Calculated properties

r2SCAN gives an O atom (bonded to 1 In, 1 Ga and 1 Zn; 3.86 Å from the defect) at an O vacancy (charge +2; the missing O was bonded to 1 In, 1 Ga and 1 Zn; nearest metals Zn at 2.3 Å, In at 3.3 Å, Ga at 3.3 Å and In at 3.6 Å) in low-density a-InGaZnO4 model with ρ = 4.75 g·cm⁻³ (remark: such values missed their lab check; a learned potential made the glass) a ¹⁷O quadrupolar coupling constant C_Q of -6.21 MHz and an EFG tensor asymmetry of 0.36.